Task: estimate the PBEsol result for the Zr_Al substitutional defect at the (112) symmetric [11̄0]-tilt grain boundary in θ-CuAl₂ (one solute atom per 0.83 nm²) (remark: not checked against measurements; the fracture surfaces are metastable).
Answer: Rice-Wang embrittlement energy per solute atom, signed negative for embrittlers and positive for cohesion enhancers, solute not redistributed after cleavage 1.76 eV